Computed values

At the DFT (r2SCAN) level, the (100) surface of SrLaAgSe3 (space group P21/m) (15.3 Å film) shows an ionisation energy of 5.3 eV.
At the DFT (r2SCAN) level, orthorhombic Pd₄Ni₂Ge₂Si(010) surface (space group Amm2) (21.7 Å thick film) shows a surface formation energy of 1.7 J m⁻².